transition-state theory on PBEsol gives a single Cu adatom on a pseudomorphic Co monolayer on Cu(100) (remark: not checked against measurements; the added element's arrangement is assumed; the prefactor is assumed, and may be tenfold off) an exchange rate per path with a surface atom at 25 °C of 3e+06 s⁻¹, an exchange rate per path with a surface atom at 100 °C of 5e+07 s⁻¹, an exchange rate per path with a surface atom at 250 °C of 1.2e+09 s⁻¹ and an exchange rate per path with a surface atom at 400 °C of 7.2e+09 s⁻¹.

transition-state theory on PBEsol with r2SCAN+rVV10's prefactor gives a single Mo adatom on the W(110) surface whose outermost layer is one-quarter In (remark: not checked against measurements; the added element's arrangement is assumed; the prefactor is assumed, and may be tenfold off) an exchange rate per path with a surface atom at 25 °C of 3.7e-29 s⁻¹, an exchange rate per path with a surface atom at 100 °C of 8.2e-21 s⁻¹, an exchange rate per path with a surface atom at 250 °C of 2.6e-11 s⁻¹ and an exchange rate per path with a surface atom at 400 °C of 5e-06 s⁻¹.

transition-state theory on r2SCAN+rVV10 gives a lone Cu adatom on Mo(110) with Cu substituting for one in four surface-layer atoms (remark: not checked against measurements; a lower route may have been missed; the added element's arrangement is assumed; the prefactor is assumed, and may be tenfold off) an exchange rate per path with a surface atom at 25 °C of 1.2e-05 s⁻¹, an exchange rate per path with a surface atom at 100 °C of 0.036 s⁻¹, an exchange rate per path with a surface atom at 250 °C of 340 s⁻¹ and an exchange rate per path with a surface atom at 400 °C of 55000 s⁻¹.

transition-state theory on RPBE with r2SCAN+rVV10's prefactor predicts that a single Mo adatom on the Ta(110) surface whose outermost layer is one-quarter Zn (remark: not checked against measurements; the added element's arrangement is assumed; the prefactor is assumed, and may be tenfold off) has an exchange rate per path with a surface atom at 25 °C of 0.051 s⁻¹, an exchange rate per path with a surface atom at 100 °C of 35 s⁻¹, an exchange rate per path with a surface atom at 250 °C of 61000 s⁻¹ and an exchange rate per path with a surface atom at 400 °C of 3.8e+06 s⁻¹.